Simulation summary

When Hf2Ti2CN3 (space group Pmm2) is calculated with GGA-PBE, the E_f is -1.5 eV/atom.
When Al₃As₂Sb (space group Pm, #6) is calculated with GGA-PBE, the E_f is -0.4 eV/atom.